We ran r2SCAN meta-GGA on orthorhombic V₂Si [Pnma] and found that its plasma frequency is 3.24 eV, its r.m.s. Fermi speed is 3.24 ×10⁵ m/s, its resistivity–mean free path product (ρλ) is 15.8 ×10⁻¹⁶ Ω m², its smallest principal plasma frequency is 2.80 eV, its Drude plasma energy (maximum over directions) is 3.65 eV and its figure of merit ρλ along the optimal transport axis is 12.8 ×10⁻¹⁶ Ω m².